crystal  symmetry  case  theory  remark  result
reactant complex of the gas-phase oxidative addition Rh(C2H4)(acac) + SiH2Cl2 → Rh(SiH2Cl)(C2H4)(acac)Cl  -  singlet; acac: acetylacetonate  PW6B95-D3(BJ)//ωB97X-D3(BJ)  not checked against measurements  enthalpy relative to the separated reactants at 298 K -171.1 kJ mol⁻¹
single gas-phase pair of neutral B and Na atoms  -  head-on impact, CM-frame energies, lowest electronic state obtained  scalar-relativistic r2SCAN  not checked against measurements  r$_{min}$(E = 1000 eV) 0.2343 Å; r$_{min}$(E = 3000 eV) 0.1267 Å
an N vacancy near the interface of Si3N4 on the polar faces of Al0.25Ga0.75N  -  4.0 Å into the amorphous Si3N4 from interface 2, the N face, (000-1), of Al0.25Ga0.75N against Si3N4, at a site bonded to 3 Si  TASK  one site in one model; shallow levels aren't counted; the defect moves or rebonds away from this site  lowest-energy charge state with the Fermi level at the Al$_{0.25}$Ga$_{0.75}$N valence band edge 3 e; thermodynamically stable charge state at E$_{F}$ = E$_{CBM}$ in Al$_{0.25}$Ga$_{0.75}$N -1 e
Co(cyclo[CCHCHCHCH]) adsorbed on Co/Si-terminated CoSi(100)  -  -  rev-vdW-DF2  -  d(Co_ads–Si_surf), shortest 2.21 Å; shortest adsorbate-surface Co-Co bond length 2.60 Å; d(C_ads–Co_surf), shortest 1.92 Å; largest Co-C bond length inside the adsorbate 2.10 Å; maximum C-C bond length within the adsorbate 1.46 Å
beta-Si$_{3}$N$_{4}$  P6$_{3}$/m  Si-on-N antisite defect neighboring an interstitial H atom, charge +1, spin 1/2, on the N site with 3 Si at a mean 1.74 Å, about Cs symmetry, nucleus: Si with 4 N at 1.68 to 1.97 Å and 1 Si at 2.36 Å, 2.36 Å from the atom with the most spin  HSE06 hybrid DFT  this charge is never the stable one  Voronoi atomic spin population ρ 0.128 electrons; local p-channel spin population (PAW-sphere projection) 0.030 electrons; atomic d spin population ρ$_{d}$ (PAW sphere) 0.029 electrons
α-cristobalite SiO2(101) with 4.9 single silanols per nm²  -  O atom (in a molecule with no bond to the surface; bonded to H and C; donating an H bond to O) of intact adsorbed CF3COOH, coverage 0.61 per nm²  HSE06 ΔSCF on r2SCAN+rVV10 geometries  its lab check passed, but had no case like this  O 1s XPS peak position on a binding-energy scale zeroed at the adsorbate-free surface's vacuum level and calibrated with one measured line 540.17 eV; ΔBE(O 1s) vs. the substrate peak 2.21 eV
removal of one fluorine atom from an isolated NbF$_{2}$ molecule to leave NbF  -  -  r2SCAN-D4//ωB97X-D3(BJ)  not checked against measurements  bond dissociation energy at 0 K 6.57 eV
gas-phase dissociative electron attachment e⁻ + tBu → CMe2 + CH3⁻  -  parent molecule: tert-butyl radical  r2SCAN-D4//ωB97X-D3(BJ)  not checked against measurements; a ground state's spin is unsure  thermodynamic threshold (T = 0 K) 4.24 eV
gas-phase dissociative electron attachment e⁻ + AsMe2(NHMe) → AsMe(NHMe)⁻ + CH3  -  -  r2SCAN-D4//ωB97X-D3(BJ)  not checked against measurements  thermodynamic threshold (T = 0 K) 1.84 eV
amorphous HfO$_{2}$ surface with an OH density of 6.7 nm⁻²  -  dichlorobis(cyclopentadienyl)hafnium adsorbed on a full inhibitor layer of bis(dimethylamino)dimethylsilane (bound by SiMe2(NMe2)2 + H* → SiC4H12N* + C2H7N; 1.7 per nm²), less one molecule per cell,, supercell area 1.19 nm², p$_{gas}$ = 10 Pa  transition-state theory on HSE06-D3(BJ)//r2SCAN+rVV10  not checked against measurements; one patch of a glass that a learned potential made; with estimated vibrations  log10 of the equilibrium fractional coverage by the intact molecule at 250 °C, ignoring reactions -0.1
the reaction Rh(CH3CH(CH2)CH3)(CO)2* → Rh(CH3C(CH2)CH3)(CO)2* + H* on Al/Rh-terminated RhAl(110)  -  -  optB88-vdW//rev-vdW-DF2  this method puts whole depositions too far uphill  reaction energy relative to isolated adsorbed species, without coadsorbate interactions -0.75 eV
M-phase (P21/c) ZrO$_{2}$ (110) film with 8 layers of metal ions and vacuum on both sides  -  1 H$_{2}$O adsorbed on each surface per 39 Å² cell  r2SCAN+rVV10  not checked against measurements  interlayer relaxation between cation layers 1 and 2 relative to the bulk (numbered from the surface, averaged over both faces) -11.1 %; interlayer relaxation between cation layers 2 and 3 relative to the bulk (numbered from the surface, averaged over both faces) 4.8 %; interlayer relaxation between cation layers 3 and 4 relative to the bulk (numbered from the surface, averaged over both faces) -3.4 %; interlayer relaxation between cation layers 4 and 5 relative to the bulk (numbered from the surface, averaged over both faces) 2.2 %
CHCHCCHC* → CHCCCHC* + H* on C49 TiSi$_{2}$(021) (Si-terminated, a < c < b setting)  -  -  r2SCAN+rVV10//rev-vdW-DF2  the same calculation in rev-vdW-DF2 missed its lab check; the saddle has no imaginary mode on a rigid slab  activation energy from the adsorbed reactant 2.01 eV
gaseous Rh(SiH3)2Cp(CO)  -  -  ωB97X-D3(BJ)  -  permanent dipole moment 3.61 D
first transition state in the aqueous cleavage of the Si-N bond of Si(NH2)(OH)2-NH2 (a cluster model of silicon nitride) by F⁻  -  3 further explicit waters, etchant at 1 mol/L, associative path; at this point: Si-F forms  ωB97M-V/SMD//B3LYP-D4  -  Wiberg bond index of the Si–N bond to the leaving group 0.76; intrinsic atomic orbital (IAO) charge on the Si center 1.84 e; leaving N atom charge (IAO) -1.02 e; Wiberg bond index (WBI) for the incipient Si–F bond 0.15
the reaction SiI3CH3* → CH3* + SiI3* on Si-terminated TaSi2(10-12)  -  -  rev-vdW-DF2  not checked against measurements  reaction energy relative to isolated adsorbed species, without coadsorbate interactions -0.91 eV